DFT results

Calculations on the Mg-O pair (Mg_Si–O_i) in 4H-SiC (4H polytype, charge +1, Cs symmetry, local vibrational mode: the only one, mainly a stretch of C-O) with r2SCAN yield a harmonic ¹⁶O → ¹⁸O isotope shift for the defect O atom of -27.5 cm^-1 and an isotopic shift Δω in the harmonic approximation (¹³C relative to ¹²C at a site 1.33 Å from the O of the defect) of -27.4 cm^-1. With r2SCAN, we obtain for the C-C pair (C_i–C_i) in C [No. 227] (charge -1, C1 symmetry, local vibrational mode: the 8th highest of 9 found about its light atoms, mostly of atoms other than the defect's C and C) a change in harmonic wavenumber when both of the defect's carbon-12 atoms are replaced by carbon-13 of -6.4 cm^-1. With r2SCAN, we obtain for the Si-W pair (SiHf–WHf) in monoclinic HfO2 [No. 14] (charge +1, C1 symmetry, local vibrational mode: the 2nd highest of 2, mainly a stretch of O-Si) (remark: its lab check passed, but had no case like this) a Δω_harm (²⁸Si→³⁰Si at defect Si) of -6.9 cm^-1 and a ¹⁶O → ¹⁸O isotope shift of the harmonic frequency for an O atom 1.66 Å from the defect Si atom of -27.1 cm^-1. Calculations on the Al-Si pair (AlGa–SiGa) in wurtzite GaN (charge +1, Cs symmetry, local vibrational mode: the 3rd highest of 9 found about its light atoms, mainly a stretch of N-Si) with r2SCAN (remark: further local modes may be missing; may lie within the host's longitudinal optical band) yield a Δω_harm (²⁸Si→³⁰Si at defect Si) of -5.6 cm^-1 and a ν_harm(¹⁵N) − ν_harm(¹⁴N) for substitution of one N at a distance of 1.78 Å from the defect Si of -10.4 cm^-1. Calculations on the P-O pair (P_Si–O_i) in β-Si3N4 (charge 0, Cs symmetry, local vibrational mode: the highest of 3, mainly a stretch of P-O) with r2SCAN yield a harmonic ¹⁶O → ¹⁸O isotope shift for the defect O atom of -39.5 cm^-1. With r2SCAN, we obtain for the N-O pair (NS–OS) in molybdenite (MoS2) [No. 194] (2H polytype, at the measured lattice, charge -1, C3v symmetry, local vibrational mode: the 2nd highest of 3, 2-fold degenerate) a Δω_harm (¹⁴N → ¹⁵N at the defect N) of -15.7 cm^-1 and a harmonic ¹⁶O → ¹⁸O isotope shift for the defect O atom of -0.9 cm^-1. With r2SCAN, we obtain for the S-O pair (S_Ge–O_i) in diamond-cubic Ge [No. 227] (at the measured lattice, charge +2, Cs symmetry, local vibrational mode: the highest of 3, an asymmetric Ge-O-Ge stretch) a harmonic ¹⁶O → ¹⁸O isotope shift for the defect O atom of -43.4 cm^-1. With r2SCAN, we obtain for the Mg-N pair (MgSc–NO) in C-type Sc2O3 (charge 0, C1 symmetry, local vibrational mode: the only one) (remark: its lab check passed, but had no case like this) a Δω_harm (¹⁴N → ¹⁵N at the defect N) of -13.4 cm^-1 and a ¹⁶O → ¹⁸O isotope shift of the harmonic frequency for an O atom 1.56 Å from the defect N atom of -9.9 cm^-1. With r2SCAN, we obtain for the Al-F pair (AlY–FO) in cubic Y2O3 [No. 206] (charge 0, C1 symmetry, local vibrational mode: the highest of 2, mainly a stretch of O-Al) (remark: its lab check passed, but had no case like this; may lie within the host's longitudinal optical band) a ¹⁶O → ¹⁸O isotope shift of the harmonic frequency for an O atom 1.82 Å from the defect Al atom of -7.1 cm^-1. With r2SCAN, we obtain for C on O's site next to Ga on Zr's site in monoclinic ZrO2 [P21/c] (charge +1, at a 3-fold site of O, C1 symmetry, local vibrational mode: the 2nd highest of 2, an asymmetric O-C-O stretch) (remark: its lab check passed, but had no case like this; the structure may be metastable in r2SCAN) a harmonic isotope shift ν(¹³C) − ν(¹²C) for substitution of the defect C atom of -18.0 cm^-1 and a ¹⁶O → ¹⁸O isotope shift of the harmonic frequency for an O atom 1.43 Å from the defect C atom of -14.1 cm^-1. With r2SCAN, we obtain for C on As's site next to O on As's site in zinc-blende AlAs [F-43m] (charge 0, Cs symmetry, local vibrational mode: the 8th highest of 12 found about its light atoms, in a phonon gap) (remark: its lab check passed, but had no case like this; further local modes may be missing) a harmonic isotope shift ν(¹³C) − ν(¹²C) for substitution of the defect C atom of -1.0 cm^-1. With r2SCAN, we obtain for N-site C (CN) in w-AlN (charge +4, Cs symmetry, local vibrational mode: the only one, mainly a stretch of N-C) a harmonic isotope shift ν(¹³C) − ν(¹²C) for substitution of the defect C atom of -30.9 cm^-1 and a ν_harm(¹⁵N) − ν_harm(¹⁴N) for substitution of one N at a distance of 1.29 Å from the defect C of -20.8 cm^-1. Calculations on the Mg-H pair (Mg_Ga–H_i) in ZB GaAs (charge 0, Cs symmetry, local vibrational mode: the 3rd highest of 5, shared by the defect's Mg and H) with r2SCAN (remark: the cell may be too small) yield a H→D isotope shift of the defect's harmonic vibrational frequency of -15.7 cm^-1, a H/D wavenumber ratio in the harmonic approximation on deuteration of the defect of 1.041 and a harmonic isotopic frequency shift on replacing ²⁴Mg with ²⁶Mg at the defect's Mg site of -7.5 cm^-1.